First-principles data

LaZnAl (Imm2) / r2SCAN+SOC / density of states within about 0.2 eV of the Fermi level: 0.442 states/eV per atom
GaBrI₂ (C2/m), at a pressure of 3 GPa / HSE06+D3 / longest distance from I to its first shell of neighbours: 2.468 Å / change in volume: -23.39 %
TeSe₂ (C2) / HSE06+D3 / lattice constant a: 8.036 Å / lattice constant b: 4.381 Å / lattice constant c: 5.206 Å / density: 5.176 g/cm³ / mean distance to the nearest neighbour: 2.441 Å / β of the conventional cell: 91.42 °
ordered In₀.₅Al₀.₅P₀.₁₂₅As₀.₈₇₅ (R3m) / r2SCAN / mean electron mass: 0.08 m_e
Ga5AlN6 (C222) / r2SCAN0 / volume: 11.0 Å³/atom
CsGeP (P3m1) / M06-2X / theoretical band gap: 2.69 eV
Ga₂AlNAs₂ (Cm) / PBEsol / energy of formation: -0.35 eV/atom
magnesium indium sulfide (P4̄2m) / BLYP / elastic constant C33: 43.47 GPa / elastic constant C44: 23.73 GPa / Poisson's ratio (Hill average): 0.261 / longitudinal speed of sound in a polycrystal: 4.115 km/s / transverse speed of sound in a polycrystal: 2.339 km/s / elastic Debye temperature: 256.4 K
A15 Ti₃Ir / vdW-DF-cx / density of states within about 0.2 eV of the Fermi level: 1.350 states/eV per atom
Cd₆S₃SeTe₂ (P3m1) / r2SCAN+rVV10 (remark: doubtful: the gap is so narrow that the bands may be inverted) / hole mass (harmonic mean over directions): 0.252 m_e
GaAlN2 (R3m), -0.5% uniaxial strain along [11-20] / PBEsol / energy relative to the unstrained cell: 0.268 meV/atom / uniaxial stress, positive in tension: -1.494 GPa
HfPt₈ (I4/mmm) / r2SCAN / lowest optical phonon at the zone centre (negative if imaginary): 89.35 cm⁻¹
AuZn3 (P63/mmc) / HSE06 / density of states within about 0.2 eV of the Fermi level: 0.207 states/eV per atom
BaSrTiSeS₃ (P2₁) / MACE-MPA-0 (machine-learned potential) / volume: 29.2 Å³/atom
HfPd₅Al (P4/mmm) / r2SCAN / phonon-limited resistivity at 300 K: 6.3 μΩ cm
CdZrNi₂ (P4/mmm) / SevenNet-l3i5 (machine-learned potential) / shear modulus (Hill average): 31.50 GPa / Young's modulus (Hill average): 86.60 GPa / elastic constant C11: 150.0 GPa / elastic constant C12: 120.8 GPa / elastic constant C13: 89.19 GPa / elastic constant C33: 145.3 GPa
2H-silicon carbide / rSCAN / theoretical band gap: 2.68 eV; vs expt.: band gap 3.33 eV (2H, indirect)
TiTaGe (I4/mmm) / PBEsol / bulk modulus: 158 GPa
BiSbSe₃ (P2₁/m) / LDA / volume: 28.5 Å³/atom
BaLa2Cd (P4mm) / HSE06 / energy of formation: -0.12 eV/atom
ordered Rb₀.₅K₀.₅CaAs (P4mm) / PBEsol / volume: 33.2 Å³/atom
AlB₂N₃ (Cm), at a pressure of 7.5 GPa / r2SCAN+rVV10 / lowest optical phonon at the zone centre (negative if imaginary): 152.4 cm⁻¹ / mean lattice thermal conductivity at 300 K: 184.8 W/(m K) / mean lattice thermal conductivity at 300 K with a single isotope of each element: 193.8 W/(m K)
SrCaZr2O6 (Imm2) / HSE06 / energy of formation: -3.40 eV/atom
NH4At (Imm2), +2% biaxial strain in the (001) plane, other dimensions held / N12 / lowest optical phonon at the zone centre (negative if imaginary): 44.19 cm⁻¹ / mean electronic relative permittivity: 2.937 / long-wavelength refractive index (mean over directions): 1.714